Formula, Space group, System, Theory, Remark, Result
Nd3NiAlS7, P63, -, r²SCAN and HSE06, signs depend on the cell's orientation, piezoelectric tensor component e14 -0.04 C/m²; piezoelectric tensor component e15 0.10 C/m²; piezoelectric tensor component e31 0.11 C/m²; piezoelectric tensor component e33 -1.08 C/m²
CoU2O6, #150, temp. 600 K, r²SCAN+U, -, κL along a in a single 100 nm grain 2.0 W/mK; intragrain lattice thermal conductivity along b for a grain size of 100 nm 2.0 W/mK; intragranular κ_lat along the c axis (grain size 100 nm) 2.7 W/mK